Calculations on NaAlTe2 in I4/mcm (+3% uniaxial strain along [100]) with PBE yield a hole eff. mass (directional harmonic avg.) of 0.740 m0, a strain energy of -0.149 meV atom⁻¹ and a uniaxial normal stress (compression negative) of -0.027 GPa.

With PBE, we obtain for GeSi2N4 in Pm, No. 6 (-2% uniaxial strain along [001]) a hole eff. mass (directional harmonic avg.) of 1.134 m0, a strain energy of 3.758 meV atom⁻¹ and a uniaxial normal stress (compression negative) of -5.113 GPa.

With PBEsol, we obtain for HfZrO4 in R-3m a hole eff. mass (directional harmonic avg.) of 0.703 m0.

With PBE, we obtain for cubic perovskite yttrium orthoaluminate in Pm-3m, No. 221 a hole eff. mass (directional harmonic avg.) of 0.743 m0.

Calculations on W3MoSe8 in Imm2, No. 44 with TPSS yield a hole eff. mass (directional harmonic avg.) of 0.853 m0.

Calculations on Li2Nb4O11 in C2/m, No. 12 (at 3 GPa) with rev-vdW-DF2 (remark: doubtful) yield a hole eff. mass (directional harmonic avg.) of 2.042 m0.

With rVV10, we obtain for h-boron nitride (+1% biaxial strain in the (0001) plane) (remark: doubtful) a hole eff. mass (directional harmonic avg.) of 0.975 m0.

With GLLB-SC, we obtain for SnSi4Ge5 in I-4 (-0.8% uniaxial strain along [001]) a hole eff. mass (directional harmonic avg.) of 0.184 m0.